Computed values

* reaction Pt(CH3)3(Cp)* → Pt(CH2)(CH3)2(Cp)* + H* on Si-terminated PtSi(011) (axes b < a < c) precovered with 5.7 Cl per nm², 1.58 nm² cell: rev-vdW-DF2 (remark: the surface itself rearranges; the layer rearranges into a higher form than its reference, and a lower one may exist) C-H bond length in the transition state (breaking bond) 2.24 Å, modulus of the imaginary harmonic frequency of the transition structure on a rigid slab 31 cm^-1, q_ads(TS), net Bader charge -0.34 e, ZPE difference between transition state and initial state -0.14 eV
* reaction Rh(MeCp)(chd)* → Rh(cyclo[C(CH2)CHCHCHCH])(chd)* + H* on Rh(111) precovered with 5.7 NH per nm², 1.57 nm² cell, chd: 1,3-cyclohexadiene: rev-vdW-DF2 (remark: the barrier may be far too high, as the path may not begin at the reactant's lowest pose) C-H bond length in the transition state (breaking bond) 1.42 Å, modulus of the imaginary harmonic frequency of the transition structure on a rigid slab 836 cm^-1, q_ads(TS), net Bader charge -0.02 e, ZPE difference between transition state and initial state -0.21 eV
* CH2CHNH2_ads → CHCHNH2_ads + H_ads on aluminum-terminated NiAl(100): rev-vdW-DF2 C-H bond length in the transition state (breaking bond) 1.85 Å, modulus of the imaginary harmonic frequency of the transition structure on a rigid slab 883 cm^-1, q_ads(TS), net Bader charge -2.11 e, ZPE difference between transition state and initial state -0.17 eV
* conversion of the ring species cyclo[CH2CH2CH2CHCH]* to cyclo[CH2CH2CHCHCH]* with release of H* onto Pt(111): rev-vdW-DF2 C-H bond length in the transition state (breaking bond) 1.49 Å, modulus of the imaginary harmonic frequency of the transition structure on a rigid slab 791 cm^-1, q_ads(TS), net Bader charge 0.22 e, ZPE difference between transition state and initial state -0.13 eV
* HCOOH* dissociation into COOH* + H* on the Ru(0001) surface at an acac coverage of 2.5 nm⁻², 1.59 nm² cell, acac: acetylacetonate: rev-vdW-DF2 (remark: the saddle is mainly another motion than the bond's breaking) C-H bond length in the transition state (breaking bond) 1.30 Å, modulus of the imaginary harmonic frequency of the transition structure on a rigid slab 37 cm^-1, q_ads(TS), net Bader charge -0.45 e, ZPE difference between transition state and initial state -0.10 eV
* splitting of surface-bound CH2CHCCH into surface-bound CH2CHCC and one hydrogen adatom on the silicon/titanium-terminated (131) face of C54 TiSi2 (a-axis shortest, c-axis longest): rev-vdW-DF2 C-H bond length in the transition state (breaking bond) 1.87 Å, modulus of the imaginary harmonic frequency of the transition structure on a rigid slab 768 cm^-1, q_ads(TS), net Bader charge -2.33 e, ZPE difference between transition state and initial state -0.15 eV
* C2H6_ads → C2H5_ads + H_ads on silicon-terminated Mo5Si3(110): rev-vdW-DF2 (remark: the barrier may be too low, as DFT didn't follow the whole path) C-H bond length in the transition state (breaking bond) 1.69 Å, modulus of the imaginary harmonic frequency of the transition structure on a rigid slab 246 cm^-1, q_ads(TS), net Bader charge -0.43 e, ZPE difference between transition state and initial state -0.12 eV
* cyclo[CH2CH2CH2CH2CH2]_ads → cyclo[CH2CH2CH2CH2CH]_ads + H_ads at the Si/Ti-terminated Ti5Si3(0001) surface: rev-vdW-DF2 (remark: the program warned about an electronic state) C-H bond length in the transition state (breaking bond) 1.46 Å, modulus of the imaginary harmonic frequency of the transition structure on a rigid slab 840 cm^-1, q_ads(TS), net Bader charge -0.55 e, ZPE difference between transition state and initial state -0.14 eV
* reaction Mo(acac)3* → Mo(CH3C(O)CC(CH3)O)(acac)2* + H* on Mo(110) predosed with 9.1 O per nm², 1.75 nm² cell, acac: acetylacetonate: rev-vdW-DF2 (remark: the barrier may be too high, as the path starts above the reactants' lowest state) C-H bond length in the transition state (breaking bond) 1.43 Å, modulus of the imaginary harmonic frequency of the transition structure on a rigid slab 843 cm^-1, q_ads(TS), net Bader charge -1.44 e, ZPE difference between transition state and initial state -0.20 eV
* reaction Co(acac)2* → Co(CH3C(O)CHC(CH2)O)(acac)* + H* on Co/Si-terminated CoSi(100) precovered with 20.5 Co per nm², 1.56 nm² cell, acac: acetylacetonate: rev-vdW-DF2 C-H bond length in the transition state (breaking bond) 1.48 Å, modulus of the imaginary harmonic frequency of the transition structure on a rigid slab 822 cm^-1, q_ads(TS), net Bader charge -1.48 e, ZPE difference between transition state and initial state -0.16 eV
* Ni(CH2CHCH2)2* → Ni(CH2CHCH2)(CH2CHCH)* + H* over Ni-terminated δ-phase Ni2Si(100) (setting b < a < c) carrying 22.9 Ni atoms nm⁻², 1.05 nm² cell: rev-vdW-DF2 (remark: the program warned about an electronic state) C-H bond length in the transition state (breaking bond) 1.79 Å, modulus of the imaginary harmonic frequency of the transition structure on a rigid slab 585 cm^-1, q_ads(TS), net Bader charge -0.65 e, ZPE difference between transition state and initial state -0.18 eV
* the reaction Ru(C6H6)(chd)* → Ru(cyclo[CH2CHCHCHCHCH])(C6H6)* + H* on Al/Ru-terminated RuAl(110), chd: 1,3-cyclohexadiene: rev-vdW-DF2 (remark: the barrier may be too low, as DFT didn't follow the whole path) C-H bond length in the transition state (breaking bond) 1.65 Å, modulus of the imaginary harmonic frequency of the transition structure on a rigid slab 701 cm^-1, q_ads(TS), net Bader charge 0.04 e, ZPE difference between transition state and initial state -0.16 eV